DFT results

r2SCAN gives an O atom (bonded to 2 In and 1 Zn; 3.15 Å from the defect) at an O vacancy (charge +2; the missing O was bonded to 3 In and 1 Ga; nearest metals In at 1.7 Å, Ga at 2.5 Å, In at 2.5 Å, In at 2.6 Å and Zn at 3.0 Å) in amorphous InGaZnO4 of low density (5.53 g/cm³) (remark: such values missed their lab check; a learned potential made the glass; includes a lasting rearrangement of the glass) a C_Q(¹⁷O) of 3.69 MHz and a quadrupolar asymmetry of 0.37.